According to r²SCAN+rVV10, Mg-doped m-Hf$_{0.5}$Zr$_{0.5}$O$_{2}$ (P21/c), 3.12 cat% Mg, with 1.56% compensating O vacancies (stress-free, one quasi-random Zr16Hf15MgO63 cell) (remark: not checked against measurements) has a shortest edge of the pseudocubic cell of 5.117 Å, a middle edge of the pseudocubic cell of 5.196 Å and a longest edge of the pseudocubic cell of 5.280 Å.
According to r2SCAN, HfO$_{2}$:Ce (Pca2₁, Ce on 6.25% of cation sites) (clamped to the polar phase's (111) plane at +2% biaxial strain, in its own lowest orientation, one quasi-random Hf30Ce2O64 cell) (remark: not checked against measurements) has a shortest edge of the pseudocubic cell of 5.104 Å, a middle edge of the pseudocubic cell of 5.123 Å and a longest edge of the pseudocubic cell of 5.316 Å.
According to r2SCAN, Hf$_{0.5}$Zr$_{0.5}$O$_{2}$ + 6.25 at.% Ni (cation basis), orthorhombic Pbca, antipolar, with 3.12% of O sites empty to balance the dopant charge (stress-free, one quasi-random Hf15Zr15Ni2O62 cell) (remark: not checked against measurements) has a shortest edge of the pseudocubic cell of 5.018 Å, a middle edge of the pseudocubic cell of 5.095 Å and a longest edge of the pseudocubic cell of 5.229 Å.
According to PBEsol, Y-doped m-Hf$_{0.5}$Zr$_{0.5}$O$_{2}$ (P21/c), 6.25 cat% Y, with 1.56% compensating O vacancies (clamped to the polar phase's (001) plane at +3% biaxial strain, in its own lowest orientation, one quasi-random Hf15Zr15Y2O63 cell) (remark: not checked against measurements) has a shortest edge of the pseudocubic cell of 5.119 Å, a middle edge of the pseudocubic cell of 5.201 Å and a longest edge of the pseudocubic cell of 5.411 Å.
According to r²SCAN+rVV10, La-doped m-Hf$_{0.5}$Zr$_{0.5}$O$_{2}$ (P21/c), 6.25 cat% La, with 1.56% compensating O vacancies (clamped to the polar phase's (001) plane at 0% biaxial strain, in its own lowest orientation, one quasi-random Hf15Zr15La2O63 cell) (remark: not checked against measurements) has a shortest edge of the pseudocubic cell of 5.066 Å, a middle edge of the pseudocubic cell of 5.274 Å and a longest edge of the pseudocubic cell of 5.281 Å.
At the r2SCAN level, t-HfO$_{2}$:Mg (P42/nmc) with 9.38% Mg on the cation sublattice and 4.69% charge-compensating V_O on the O sublattice (stress-free, one quasi-random Hf29Mg3O61 cell) (remark: not checked against measurements; the tetragonal cell is distorted, and is tetragonal only on average; nearer to cubic than to tetragonal) shows a shortest edge of the pseudocubic cell of 5.079 Å, a middle edge of the pseudocubic cell of 5.083 Å and a longest edge of the pseudocubic cell of 5.101 Å.
At the r²SCAN+rVV10 level, tetragonal (P42/nmc) ZrO2 with Mg on 3.12% of the cation sites and compensating vacancies on 1.56% of the O sites (stress-free, one quasi-random Zr31MgO63 cell) (remark: not checked against measurements) shows a shortest edge of the pseudocubic cell of 5.080 Å, a middle edge of the pseudocubic cell of 5.080 Å and a longest edge of the pseudocubic cell of 5.183 Å.
According to LDA, antipolar orthorhombic (Pbca) ZrO2 with Ge on 6.25% of the cation sites (clamped to the polar phase's (111) plane at -1% biaxial strain, in its own lowest orientation, one quasi-random Zr30Ge2O64 cell) (remark: not checked against measurements) has a shortest edge of the pseudocubic cell of 4.967 Å, a middle edge of the pseudocubic cell of 5.003 Å and a longest edge of the pseudocubic cell of 5.185 Å.
At the PBEsol level, the tetragonal polymorph of HfO$_{2}$ (P42/nmc) with tin replacing 6.25% of the host cations (clamped to the polar phase's (111) plane at -2% biaxial strain, in its own lowest orientation, one quasi-random Hf30Sn2O64 cell) (remark: not checked against measurements; the tetragonal cell is distorted, and is tetragonal only on average) shows a shortest edge of the pseudocubic cell of 5.100 Å, a middle edge of the pseudocubic cell of 5.103 Å and a longest edge of the pseudocubic cell of 5.262 Å.
At the r²SCAN+rVV10 level, Sc-doped monoclinic Hf$_{0.5}$Zr$_{0.5}$O$_{2}$ (P21/c) with 6.25% of cation sites doped, charge-compensating O vacancies on 1.56% of O sites and uncompensated O vacancies on a further 3.12% (stress-free, one quasi-random Hf15Zr15Sc2O61 cell) (remark: not checked against measurements) shows a shortest edge of the pseudocubic cell of 5.113 Å, a middle edge of the pseudocubic cell of 5.197 Å and a longest edge of the pseudocubic cell of 5.260 Å.
According to LDA, P42/nmc-phase HfO$_{2}$ (tetragonal) (clamped to the polar phase's (111) plane at -3% biaxial strain, in its own lowest orientation) (remark: not checked against measurements; the tetragonal cell is distorted, and is tetragonal only on average) has a shortest edge of the pseudocubic cell of 5.065 Å, a middle edge of the pseudocubic cell of 5.087 Å and a longest edge of the pseudocubic cell of 5.296 Å.
According to LDA, ZrO$_{2}$ + 12.5 at.% Ge (cation basis), orthorhombic Pbca, antipolar (stress-free, one quasi-random Zr28Ge4O64 cell) (remark: not checked against measurements) has a shortest edge of the pseudocubic cell of 4.973 Å, a middle edge of the pseudocubic cell of 5.019 Å and a longest edge of the pseudocubic cell of 5.165 Å.
At the HSE06 level, monoclinic (P21/c) ZrO2 with La on 12.5% of the cation sites and compensating vacancies on 3.12% of the O sites, with the dopants clustered on neighbouring sites (stress-free, Zr28La4O62 cell) (remark: not checked against measurements; a more distorted form of the stress-free monoclinic phase is lower) shows a shortest edge of the pseudocubic cell of 5.215 Å, a middle edge of the pseudocubic cell of 5.234 Å and a longest edge of the pseudocubic cell of 5.402 Å.
At the PBEsol level, monoclinic (P21/c) ZrO2 with Be on 6.25% of the cation sites and compensating vacancies on 3.12% of the O sites (stress-free, one quasi-random Zr30Be2O62 cell) (remark: not checked against measurements) shows a shortest edge of the pseudocubic cell of 5.141 Å, a middle edge of the pseudocubic cell of 5.170 Å and a longest edge of the pseudocubic cell of 5.321 Å.
According to r²SCAN+rVV10, (La, Ti)-codoped Hf$_{0.5}$Zr$_{0.5}$O$_{2}$ in the antipolar Pbca structure (12.5% and 6.25% cation substitution, respectively, with compensating vacancies at 3.12% of O sites) (stress-free, one quasi-random Hf13Zr13La4Ti2O62 cell) (remark: not checked against measurements) has a shortest edge of the pseudocubic cell of 5.071 Å, a middle edge of the pseudocubic cell of 5.154 Å and a longest edge of the pseudocubic cell of 5.281 Å.
At the LDA level, P42/nmc-phase HfO$_{2}$ with 1.56% O-site vacancies left uncompensated (stress-free, Hf32O63 cell) (remark: not checked against measurements) shows a shortest edge of the pseudocubic cell of 5.000 Å, a middle edge of the pseudocubic cell of 5.000 Å and a longest edge of the pseudocubic cell of 5.099 Å.